Computed values

Calculations on the (110) surface of Ag2TeS in Cmc21 (4.1 Å film) with HSE06 yield a computed bandgap energy of 2.46 eV.
Calculations on LiC6 in P6/mmm with r2SCAN+D3(BJ) yield an average DOS within approximately ±0.2 eV of the Fermi level of 0.152 states/eV per atom.